DFT results

| crystal | symmetry | system | experimental value | functional | remark | result |
|---|---|---|---|---|---|---|
| chalcopyrite CuInTe₂ | - | - | band gap = 0.95 eV (chalcopyrite, 298 K) | PBE0-1/3 | - | calculated band gap 2.06 eV |
| In₅Ga₂P₅As₂ | R3m | - | - | r2SCAN+D3(BJ)-ATM | - | volume 24.6 Å³ per atom |
| BaTa2O6 | P-31m | - | - | PBEsol | - | volume 15.4 Å³ per atom |
| Ti3Mo2Zn | Cmmm | - | - | HSE06 | - | calculated band gap 0.00 eV |
| PbSb₂O₆ | C2/m | - | - | HSE06 | - | calculated smallest direct gap 3.788 eV; hole mass (harmonic mean over directions) 1.192 m_e; shear modulus (Hill average) 45.60 GPa; Young's modulus (Hill average) 117.4 GPa; Poisson's ratio (Hill average) 0.288; longitudinal speed of sound in a polycrystal 4.811 km/s |
| ordered Cs₀.₅K₀.₅S | Imm2 | - | - | M05-2X | - | calculated band gap 4.88 eV |
| Hf₄PtS₆Se₄ | P3m1 | - | - | HSE06+D3(BJ) | doubtful: it includes the strain energy of another functional's geometry | formation energy -1.48 eV per atom |
| YAlO3 | P3m1 | - | - | r2SCAN | - | mean electron effective mass 0.41 electron masses |
| TaIrCoAl | P4mm | - | - | LDA | - | formation energy -0.63 eV per atom |
| CaRh₂TlSi | I4mm | at 5 GPa | - | r2SCAN | without LO-TO splitting | highest zone-center phonon frequency 397 cm⁻¹ |
| ordered PbS₀.₂₅Se₀.₅Te₀.₂₅ | P2/m | (001)-plane biaxial strain: -0.8% | - | GFN1-xTB (tight binding) | - | volume 26.2 Å³ per atom |
| SrAg₂Te₂ | I4/mmm | - | - | PBEsol | without LO-TO splitting | highest zone-center phonon frequency 133 cm⁻¹ |